Computed values

the (010) SnPd5 surface (C2/m) (8.0 Å thick) was studied in r²SCAN, where its surface energy γ equals 1.52 J m⁻².
The (110) surface of Zr6C2N (P42/mnm) (7.7 Å film) was studied in HSE06 (remark: doubtful: it includes the strain energy of another functional's geometry), where its surface energy γ equals 2.23 J m⁻².
Within PBEsol, the (010) surface of Mn6Co5Ge (Cmmm) (18.1 Å film) is found to have a surface energy γ of 2.78 J m⁻².
Within r2SCAN+SOC, the (100) surface of Zr2PtSi2Ge (Pmn21) (6.0 Å film) (remark: doubtful: it includes the strain energy of another functional's geometry) is found to have a surface energy γ of 1.59 J m⁻².
Within SCAN+rVV10, the (010) AuFeSb4 surface (P2_1/c) (12.8 Å thick) (remark: doubtful: it includes the strain energy of another functional's geometry) is found to have a surface energy γ of 0.81 J m⁻².
the (110) Cu3Ag7 surface (P4/mmm) (6.0 Å thick) was studied in r²SCAN, where its surface energy γ equals 1.13 J m⁻².
Within PET-OMAD-S (machine-learned potential), the (100) V2HfCaO8 surface (I-4m2) (3.5 Å thick) is found to have a surface energy γ of 0.65 J m⁻².
Within LDA, the (001) Au3Pd2La2 surface (C2/m) (13.4 Å thick) (remark: doubtful: it includes the strain energy of another functional's geometry) is found to have a surface energy γ of 1.41 J m⁻².
the (101) Al2Cu2Ag surface (P4/mbm) (10.3 Å thick) was studied in r²SCAN, where its surface energy γ equals 1.25 J m⁻².
Within HSE06, the (110) In2Ir surface (Fm-3m) (6.7 Å thick) (remark: doubtful: it includes the strain energy of another functional's geometry) is found to have a surface energy γ of 1.08 J m⁻².
Within HSE06, the (110) Pd2GeSi surface (P4mm) (4.8 Å thick) (remark: doubtful: it includes the strain energy of another functional's geometry) is found to have a surface energy γ of 0.69 J m⁻².
Within PET-MAD-S 1.6 (machine-learned potential), the (001) Ti2HfSb surface (Cmcm) (3.9 Å thick) is found to have a surface energy γ of 1.77 J m⁻².
Within PET-MAD-S 1.6 (machine-learned potential), the (100) CuCsSe surface (Cmcm) (8.2 Å thick) is found to have a surface energy γ of 0.34 J m⁻².
the (11-20) PtMg2Sr surface (R3m) (13.8 Å thick) was studied in r2SCAN+SOC (remark: doubtful: it includes the strain energy of another functional's geometry), where its surface energy γ equals 0.77 J m⁻².